Crystal & Symmetry & System & Theory & Remark & Result \\
\hline
aqueous cleavage of the Si-O bond of Si(CH3)3-OSi(OH)3 (a cluster model of a silylated oxide or low-k film) by NH2OH (by its O) & - & 3 further explicit waters, etchant at 1 mol/L, direct path with no adduct & ωB97M-V/SMD//B3LYP-D4 & this method missed its lab check & electronic energy of the reactant complex relative to the separated reactants -51.9 kJ/mol; electronic energy of the transition state relative to the separated reactants (Si-O forms and Si-O breaks) 59.5 kJ/mol; electronic energy of the product complex relative to the separated reactants -28.0 kJ/mol \\
ordered Hf$_{0.5}$Zr$_{0.5}$O$_{2}$ & Pc, No. 7 & Y$_{Hf}$–H$_{i}$ pair, polar orthorhombic phase, Hf and Zr in alternate (001) planes, charge -2, C1 symmetry, local vibrational mode: the highest of 3 & r²SCAN & - & share of the mode's kinetic energy (on the defect's H) 0.98 \\